r2SCAN+D3 run on BaRhN (space group P4/mmm, No. 123) finished: density ρ = 6.69 g/cm3, E_compound − E_competing phases = -117 meV atom⁻¹, total DOS at the Fermi energy = 0.30 per eV per atom
PBEsol run on Sc3Rh3SiP2 (space group P-62m, No. 189) finished: density ρ = 6.61 g/cm3, total DOS at the Fermi energy = 0.55 per eV per atom
r2SCAN run on Rb2W2O7 (space group P2_1/c, No. 14) finished: density ρ = 6.34 g/cm3, E_compound − E_competing phases = -19 meV atom⁻¹, cohesive energy (E_coh) = 5.78 eV atom⁻¹
r2SCAN run on LiTiNbN3 (space group Imm2, No. 44) finished: density ρ = 5.44 g/cm3, E_compound − E_competing phases = 10 meV atom⁻¹, cohesive energy (E_coh) = 5.95 eV atom⁻¹, total DOS at the Fermi energy = 0.21 per eV per atom
r2SCAN+rVV10 run on Tl4SrS3 (space group I4/mcm, No. 140) finished: density ρ = 7.84 g/cm3, cohesive energy (E_coh) = 3.44 eV atom⁻¹
r2SCAN+rVV10 run on NaReO3 (space group Pm-3m) finished: density ρ = 7.58 g/cm3, E_compound − E_competing phases = 2 meV atom⁻¹, cohesive energy (E_coh) = 5.42 eV atom⁻¹, total DOS at the Fermi energy = 0.29 per eV per atom
r2SCAN run on Th4In3 (space group I-43d, No. 220) finished: density ρ = 9.64 g/cm3, cohesive energy (E_coh) = 4.65 eV atom⁻¹, total DOS at the Fermi energy = 0.982 per eV per atom
r2SCAN+rVV10 run on CuBe2AlTe4 (space group I-4, No. 82) finished: density ρ = 5.22 g/cm3, E_compound − E_competing phases = 11 meV atom⁻¹, cohesive energy (E_coh) = 3.63 eV atom⁻¹